Computed values

InSc2Y3N6 (Cm, no. 8), C atom occupying a N lattice site (next to 2 In, 3 Sc and 1 Y), on 1 of 12 sublattice sites
functional: SevenNet-0+D3(BJ) (machine-learned potential)
substitutional energy: 2.48 eV